Simulation summary

Li-Cd-Sn compound LiCdSn (No. 194), (11-20) surface plane, thickness t = 4.8 Å by DFT (PBEsol) => nearest-neighbor distance averaged over all atoms 2.916 angstrom, z_max − z_min of the slab's atomic positions 2.703 angstrom, shortest interatomic distance 2.834 angstrom
CdAl2SnSb4 (Cm), (010) surface, 11.2 Å film by DFT (PBEsol) => electron affinity χ 4.4 eV
A-La2O3, (0001) surface plane, thickness t = 18.1 Å by DFT (PBE) => electron affinity χ 1.6 eV; vs measured: La2O3 (P-3m1): electron affinity 1.9 eV
Ni-Ag-Sn compound Ni2AgSn (No. 225), (110) surface plane, thickness t = 6.5 Å by DFT (PBEsol) => work function φ 4.7 eV
ordered Zn0.875Cd0.125S0.25Se0.25Te0.5 (No. 6) by HSE03 (remark: doubtful: it includes the strain energy of another functional's geometry) => ΔH_mix relative to Cd4SSeTe2 (R3m) and Zn4SSeTe2 (R3m) 7.202 meV atom⁻¹
K3Cl2Br (No. 187), neutral V_K (next to 6 Cl), supercell size: 24 atoms by PW91 (remark: doubtful: the moment doesn't fit the electron count, so bands are partly filled on this k-mesh) => total spin magnetic moment of the cell 0.826 μB, highest spin moment of any atom 0.090 μB
Sb2Se2Te (R3m), sheet, 1 layer by DFT-LDA (remark: doubtful) => ionization potential (IP) 5.8 eV
hcp Pb (No. 194), (0001) surface plane, thickness t = 14.6 Å by DFT (PBE) => work function φ 3.7 eV; vs measured: Pb (Fm-3m): work function 4 eV (value at 0 K)
zinc-blende ZnSe (No. 216), (110) surface plane, thickness t = 11.8 Å by DFT-LDA => nearest-neighbor distance averaged over all atoms 2.373 angstrom, z_max − z_min of the slab's atomic positions 10.19 angstrom, shortest interatomic distance 2.347 angstrom
YPtZn (I4mm), (110) surface, 5.0 Å film by DFT (PBEsol) => nearest-neighbor distance averaged over all atoms 2.638 angstrom, z_max − z_min of the slab's atomic positions 2.915 angstrom, shortest interatomic distance 2.564 angstrom
hafnium tantalum silicide (HfTaSi) (No. 69) by DFT (PBE) => cell volume per atom 17 Å³/atom
ordered Mg0.8Zn0.2O (No. 71) by DFT (PBE) => calculated direct gap Eg,dir 3.354 eV